Computed values

Calculations on the aqueous cleavage of the Si-O bond of Si(CH2Cl)(OH)2-OSiH3 (a cluster model of a low-k film or a silane's monolayer) by water (helped by H3PO4) (3 extra explicit H2O, [etchant] = 1 M, associative pathway) with PBE0-D3(BJ)/SMD//B3LYP-D4 (remark: this method missed its lab check; in ωB97M-V/SMD it lies below a neighboring minimum, so is no barrier from that side) yield a G_rel of the Si–O bond-forming, H-transfer transition state TS1 (25 °C, zero at separated reactants) of 78.4 kJ mol⁻¹ and a G(TS2) − G(separated reactants) for Si–O bond breaking with H transfer at 25 °C of 85.0 kJ mol⁻¹.
With r²SCAN-D4/SMD//B3LYP-D4, we obtain for the aqueous cleavage of the Si-O bond of Si(OPO(OH)2)(OSiH3)2-OSiH3 (a cluster model of SiO2) by H3PO4 (3 extra explicit H2O, [etchant] = 1 M, associative pathway) (remark: this method missed its lab check; in ωB97M-V/SMD it lies below a neighboring minimum, so is no barrier from that side) a G_rel of the Si–O bond-forming, H-transfer transition state TS1 (25 °C, zero at separated reactants) of 4.0 kJ mol⁻¹ and a free energy of the hydrogen-transfer transition state TS2 with respect to the isolated reactants at 25 °C of 19.9 kJ mol⁻¹.
Calculations on the gallium silicate model compound Si(OH)3-OGa(OH)2(H2O) undergoing Si–O rupture through acidic hydrolysis with H3O⁺ in aqueous medium (3 extra explicit H2O, [etchant] = 1 M, associative pathway) with PBE0-D3(BJ)/SMD//B3LYP-D4 (remark: this method missed its lab check; in ωB97M-V/SMD it lies below a neighboring minimum, so is no barrier from that side; includes the metal's uptake of water; the metal may hold too few waters; forms with a further bridge, which can be much lower, were left out) yield a free energy of the Si–O bond-forming transition state TS1 relative to the isolated reactants at 25 °C of 48.8 kJ mol⁻¹.
With r²SCAN-D4/SMD//B3LYP-D4, we obtain for the aqueous cleavage of the Ge-Ge bond of Ge(GeH3)(SiH3)(OH)-GeH3 (a cluster model of SiGe) by F⁻ (3 further explicit waters, etchant at 1 mol/L, direct path with no adduct) (remark: this method missed its lab check; the vibrations don't confirm a saddle) a ΔG(TS1) vs. separated reactants (Ge-F forms, Ge-Ge breaks, 25 °C) of 120.0 kJ mol⁻¹.
Calculations on the bond-cleaving attack of HF on the Si–O bond of the Si cluster model SiH2(SiH3)-OH in water (3 extra explicit H2O, [etchant] = 1 M, associative pathway) with r²SCAN-D4/SMD//B3LYP-D4 (remark: this method missed its lab check; in ωB97M-V/SMD it lies below a neighboring minimum, so is no barrier from that side) yield a Gibbs free energy of the first transition state (Si-F bond formation and 2 H transfers) relative to the separated reactants at 25 °C of 46.9 kJ mol⁻¹ and a G(TS2, 2 H transfers) − G(separated reactants) at 25 °C of 44.8 kJ mol⁻¹.
Calculations on the aqueous cleavage of the Si-O bond of Si(OH)3-OSiH3 (a cluster model of SiO2) by water (helped by NH4⁺) (3 extra explicit H2O, [etchant] = 1 M, associative pathway) with ωB97M-V/SMD//B3LYP-D4 (remark: this method missed its lab check; in ωB97M-V/SMD it lies below a neighboring minimum, so is no barrier from that side) yield a G_rel of the Si–O bond-forming, H-transfer transition state TS1 (25 °C, zero at separated reactants) of 80.7 kJ mol⁻¹, a free energy of the hydrogen-transfer transition state TS2 with respect to the isolated reactants at 25 °C of 85.8 kJ mol⁻¹ and a G_rel of the 3rd TS (Si-O bond-breaking step, T = 25 °C, zero at isolated reactants) of 79.9 kJ mol⁻¹.
Calculations on the aqueous cleavage of the Si-O bond of Si(CH3)-O at a corner of the cage Si4O6, whose other corners bear H (a cluster model of a low-k organosilicate) by H3PO4 (3 further explicit waters, etchant at 1 mol/L, associative path) with LC-ωPBE-D3(BJ)/SMD//B3LYP-D4 (remark: this method missed its lab check; in ωB97M-V/SMD it lies below a neighboring minimum, so is no barrier from that side) yield a G_rel of the Si–O bond-forming, H-transfer transition state TS1 (25 °C, zero at separated reactants) of 57.2 kJ mol⁻¹.
Calculations on Si-H bond cleavage in Si(OSiH3)(SiH3)2-H (cluster model of Si native oxide) by aqueous HF2⁻ (3 extra explicit H2O, [etchant] = 1 M, associative pathway) with r²SCAN-D4/SMD//B3LYP-D4 (remark: this method missed its lab check; no saddle was found, so a constrained structure stands in for it) yield a free energy of the Si–F bond-forming transition state TS1 relative to the isolated reactants at 25 °C of 86.7 kJ mol⁻¹.
With ωB97M-V/C-PCM//B3LYP-D4, we obtain for the aqueous reaction in which a water molecule, assisted by HF, cleaves the Si-Cl bond of SiH3-Cl (3 extra explicit H2O, [etchant] = 1 M, associative pathway) (remark: this method missed its lab check; no saddle was found, so a constrained structure stands in for it) a free energy of the Si–O bond-forming transition state TS1 relative to the isolated reactants at 25 °C of 31.0 kJ mol⁻¹.
Calculations on the Si-O hydrolysis step in acidic wet etching of low-k OSG (modeled by the Si(CH3)2(OH)-OSi(OH)3 cluster) with aqueous H3O⁺ (3 extra explicit H2O, [etchant] = 1 M, associative pathway) with ωB97M-V/SMD//B3LYP-D4 (remark: this method missed its lab check; in ωB97M-V/SMD it lies below a neighboring minimum, so is no barrier from that side; probably too high, as the hydronium must stay beside the bond) yield a G_rel of the Si–O bond-forming, H-transfer transition state TS1 (25 °C, zero at separated reactants) of 83.7 kJ mol⁻¹.
With r²SCAN-D4/SMD//B3LYP-D4, we obtain for the aqueous oxidation of the Si-Ge bond of Si(OSiH3)(GeH3)2-GeH3 (a cluster model of SiGe under its native oxide) by HO2⁻ (3 further explicit waters, etchant at 1 mol/L, multistep oxidation) (remark: this method missed its lab check; no saddle was found, so a constrained structure stands in for it; in ωB97M-V/SMD it lies below a neighboring minimum, so is no barrier from that side) a free energy of the Si–O bond-forming transition state TS1 relative to the isolated reactants at 25 °C of 24.7 kJ mol⁻¹.
Calculations on the cleavage of the Si–H bond in SiH3-H by aqueous HF (3 extra explicit H2O, [etchant] = 1 M, associative pathway) with DLPNO-CCSD(T)/CBS//B3LYP-D4 plus ωB97M-V/SMD solvation (remark: this method missed its lab check; in ωB97M-V/SMD it lies below a neighboring minimum, so is no barrier from that side) yield a Gibbs free energy of the first transition state (Si-F bond formation and 2 H transfers) relative to the separated reactants at 25 °C of 96.4 kJ mol⁻¹ and a Gibbs energy change from the separated reactants to transition state 2 (Si–H bond scission accompanied by hydrogen transfer) at 25 °C of 84.4 kJ mol⁻¹.
Calculations on the aqueous cleavage of the Si-H bond of Si(GeH3)(SiH3)2-H (a cluster model of SiGe) by HF (3 further explicit waters, etchant at 1 mol/L, associative path) with ωB97M-V/SMD//B3LYP-D4 (remark: this method missed its lab check; in ωB97M-V/SMD it lies below a neighboring minimum, so is no barrier from that side) yield a Gibbs free energy of the first transition state (Si-F bond formation and 2 H transfers) relative to the separated reactants at 25 °C of 77.4 kJ mol⁻¹.
With LC-ωPBE-D3(BJ)/SMD//B3LYP-D4, we obtain for Si–Si scission by OH⁻(aq) at SiF2-Si in a Si(100) cluster model (edge site, H-terminated Si10 cage) (3 extra explicit H2O, [etchant] = 1 M, associative pathway) (remark: this method missed its lab check; no saddle was found, so a constrained structure stands in for it) a G_rel of the Si–O bond-forming, H-transfer transition state TS1 (25 °C, zero at separated reactants) of 44.1 kJ mol⁻¹ and a free energy of the Si–Si cleavage transition state TS2 at 25 °C relative to the reactants at infinite separation of -10.3 kJ mol⁻¹.
Calculations on neutral hydrolysis of the Si–C bond of the SiC or SiCO model cluster Si(OH)F2-CH2SiH3 in water (in neat water with 3 additional explicit waters, associative route) with ωB97M-V/C-PCM//B3LYP-D4 (remark: this method missed its lab check; in ωB97M-V/SMD it lies below a neighboring minimum, so is no barrier from that side) yield a free energy of the Si–O bond-forming transition state TS1 relative to the isolated reactants at 25 °C of 35.4 kJ mol⁻¹.
With r²SCAN-D4/SMD//B3LYP-D4, we obtain for H2O2-mediated Si–Si oxidation in water at the SiHF-Si edge unit of a Si(100) cluster model (ten-atom Si cage, dangling bonds saturated with hydrogen) (microsolvated by 3 additional H2O, c(etchant) = 1 mol/L, oxidation in multiple steps) (remark: this method missed its lab check; in ωB97M-V/SMD it lies below a neighboring minimum, so is no barrier from that side) a G_rel of the Si–O bond-forming, H-transfer transition state TS1 (25 °C, zero at separated reactants) of 33.6 kJ mol⁻¹.
With LC-ωPBE-D3(BJ)/SMD//B3LYP-D4, we obtain for the aqueous cleavage of the Si-C bond of Si(OH)3-CH2OH (a cluster model of a low-k film, as made or after a plasma) by water (3 further explicit waters, in pure water, associative path) (remark: this method missed its lab check; in ωB97M-V/SMD it lies below a neighboring minimum, so is no barrier from that side) a Gibbs free energy of the first transition state (Si-O bond formation and 2 H transfers) relative to the separated reactants at 25 °C of 81.3 kJ mol⁻¹.
Calculations on the aqueous cleavage of the Si-H bond of Si(OH)F2-H by F⁻ (3 further explicit waters, etchant at 1 mol/L, associative path) with LC-ωPBE-D3(BJ)/SMD//B3LYP-D4 (remark: this method missed its lab check; no saddle was found, so a constrained structure stands in for it) yield a free energy of the Si–F bond-forming transition state TS1 relative to the isolated reactants at 25 °C of 24.3 kJ mol⁻¹.
Calculations on the aqueous cleavage of the Si-Si bond of Si(OSiH3)2(SiH3)-SiH3 (a cluster model of silicon under its native oxide) by F⁻ (3 extra explicit H2O, [etchant] = 1 M, associative pathway) with ωB97M-V/C-PCM//B3LYP-D4 (remark: this method missed its lab check; no saddle was found, so a constrained structure stands in for it) yield a free energy of the Si–F bond-forming transition state TS1 relative to the isolated reactants at 25 °C of 67.9 kJ mol⁻¹.
With ωB97M-V/SMD//B3LYP-D4, we obtain for water attack on cluster-modeled GeO2 (Ge(OH)3-OGeH3) with Ge-O bond rupture in aqueous solution (in neat water with 3 additional explicit waters, associative route) (remark: this method missed its lab check; in ωB97M-V/SMD it lies below a neighboring minimum, so is no barrier from that side) a free energy of the Ge–O bond-forming transition state TS1 relative to the isolated reactants at 25 °C of 32.8 kJ mol⁻¹, a G(TS2, 2 H transfers) − G(separated reactants) at 25 °C of 65.3 kJ mol⁻¹ and a ΔG(TS3, H transfer) vs. separated reactants at 25 °C of 60.0 kJ mol⁻¹.
With PBE0-D3(BJ)/SMD//B3LYP-D4, we obtain for the cleavage of the Si–O bond by aqueous F⁻ in the Si(OSiH3)F2-OSiH3 cluster model of SiO2 (3 extra explicit H2O, [etchant] = 1 M, associative pathway) (remark: this method missed its lab check; in ωB97M-V/SMD it lies below a neighboring minimum, so is no barrier from that side) a free energy of the Si–F bond-forming transition state TS1 relative to the isolated reactants at 25 °C of 27.1 kJ mol⁻¹.
Calculations on the aqueous cleavage of the Ge-F bond of [GeF5-F]²⁻ by OH⁻ (dissociative route in 1 M etchant with 3 extra explicit solvent waters) with PBE0-D3(BJ)/SMD//B3LYP-D4 (remark: this method missed its lab check; no saddle was found, so a constrained structure stands in for it; continuum solvation is poor at so high a charge) yield a Gibbs energy of the first transition state relative to the separated reactants (Ge-F breaks, 25 °C) of 136.2 kJ/mol and a free energy of the Ge–O bond-forming/H-transfer transition state TS2 at 25 °C relative to the reactants at infinite separation of 137.7 kJ mol⁻¹.
With r²SCAN-D4/SMD//B3LYP-D4, we obtain for the cleavage of the Ge–O bond by aqueous F⁻ in the GeH2(SiH3)-OH cluster model of SiGe (3 extra explicit H2O, [etchant] = 1 M, associative pathway) (remark: this method missed its lab check; no saddle was found, so a constrained structure stands in for it) a free energy of the Ge–F bond-forming transition state TS1 relative to the isolated reactants at 25 °C of 44.0 kJ mol⁻¹ and a G_rel of the 3rd TS (Ge-O bond-breaking step, T = 25 °C, zero at isolated reactants) of 78.7 kJ mol⁻¹.
With PBE0-D3(BJ)/SMD//B3LYP-D4, we obtain for aqueous Si-Ge scission with HF2⁻ as the etching species (Si(GeH3)2F-GeH3 cluster for SiGe) (3 extra explicit H2O, [etchant] = 1 M, associative pathway) (remark: this method missed its lab check; no saddle was found, so a constrained structure stands in for it) a free energy of the Si–F bond-forming transition state TS1 relative to the isolated reactants at 25 °C of 42.4 kJ mol⁻¹, a Gibbs free energy of TS2 (Si–Ge bond cleavage) relative to the separated reactants at 25 °C of 75.5 kJ mol⁻¹ and a Gibbs energy ΔG at 25 °C of the third TS referenced to the separated reactants (Si–F bond formation accompanied by 2 hydrogen transfers) of 69.7 kJ mol⁻¹.
Calculations on the aqueous cleavage of the Si-N bond of SiF3-NHSiH3 (a cluster model of silicon nitride) by acetic acid (3 extra explicit H2O, [etchant] = 1 M, associative pathway) with PBE0-D3(BJ)/SMD//B3LYP-D4 (remark: this method missed its lab check; no saddle was found, so a constrained structure stands in for it; in ωB97M-V/SMD it lies below a neighboring minimum, so is no barrier from that side) yield a free energy of the Si–O bond-forming transition state TS1 relative to the isolated reactants at 25 °C of 20.6 kJ mol⁻¹.
Calculations on Ge-H scission by F⁻(aq) (SiGe model cluster: Ge(SiH3)F2-H) (3 extra explicit H2O, [etchant] = 1 M, associative pathway) with DLPNO-CCSD(T)/CBS//B3LYP-D4 plus ωB97M-V/SMD solvation (remark: this method missed its lab check; no saddle was found, so a constrained structure stands in for it; in ωB97M-V/SMD it lies below a neighboring minimum, so is no barrier from that side) yield a free energy of the Ge–F bond-forming transition state TS1 relative to the isolated reactants at 25 °C of 32.3 kJ mol⁻¹.
With r²SCAN-D4/SMD//B3LYP-D4, we obtain for HBr attack on an InCl2(H2O)-NH2 cluster representing InN with In–N bond rupture in aqueous medium (3 extra explicit H2O, [preassociated etchant] = 1 M, via initial coordination of the entering group to the metal) (remark: this method missed its lab check; the vibrations don't confirm a saddle; includes the metal's uptake of water; the metal may hold too few waters) a free energy of the In–Br bond-forming transition state TS1 relative to the isolated reactants at 25 °C of -26.9 kJ mol⁻¹.
With r²SCAN-D4/SMD//B3LYP-D4, we obtain for the aqueous cleavage of the Si-N bond of Si(NH2)2-NH in the ring Si(NH2)2NH(SiH2NH)2 (a cluster model of silicon nitride) by F⁻ (3 further explicit waters, etchant at 1 mol/L, associative path) (remark: this method missed its lab check; in ωB97M-V/SMD it lies below a neighboring minimum, so is no barrier from that side) a free energy of the Si–F bond-forming transition state TS1 relative to the isolated reactants at 25 °C of 45.5 kJ mol⁻¹.
Calculations on the aqueous oxidation of the Si-Ge bond of SiH-Ge at a corner of a ten-atom cage cut from silicon and capped with H, as on a (111) face, with Si elsewhere (a cluster model of SiGe) by H2O2 (3 further explicit waters, etchant at 1 mol/L, multistep oxidation) with LC-ωPBE-D3(BJ)/SMD//B3LYP-D4 (remark: this method missed its lab check; in ωB97M-V/SMD it lies below a neighboring minimum, so is no barrier from that side) yield a Gibbs free energy of the first transition state (Si-O bond formation and 2 H transfers) relative to the separated reactants at 25 °C of 105.4 kJ mol⁻¹.
Calculations on the aqueous oxidation of the Si-H bond of Si(OSiH3)3-H (a cluster model of silicon's native oxide) by peracetic acid with HF (microsolvated by 3 additional waters, 1 M etchant with its components preassociated, oxidation via a stepwise route) with ωB97M-V/SMD//B3LYP-D4 (remark: this method missed its lab check; in ωB97M-V/SMD it lies below a neighboring minimum, so is no barrier from that side) yield a G_rel of the Si–O bond-forming, H-transfer transition state TS1 (25 °C, zero at separated reactants) of 73.1 kJ mol⁻¹.
With r²SCAN-D4/SMD//B3LYP-D4, we obtain for the aqueous oxidation of the Si-Si bond of SiH-Si under the dimer of a nine-atom cage cut from Si(100) and capped with H (a cluster model of silicon) by HO2⁻ (microsolvated by 3 additional H2O, c(etchant) = 1 mol/L, oxidation in multiple steps) (remark: this method missed its lab check; the vibrations don't confirm a saddle) a free energy of the Si–O bond-forming transition state TS1 relative to the isolated reactants at 25 °C of 28.3 kJ mol⁻¹.
Calculations on aqueous Ge-H bond breaking on germanium (GeH(GeH3)F-H cluster) with HF as the etching species (3 extra explicit H2O, [etchant] = 1 M, associative pathway) with PBE0-D3(BJ)/SMD//B3LYP-D4 (remark: this method missed its lab check; in ωB97M-V/SMD it lies below a neighboring minimum, so is no barrier from that side) yield a Gibbs free energy of the first transition state (Ge-F bond formation and 2 H transfers) relative to the separated reactants at 25 °C of 43.3 kJ mol⁻¹.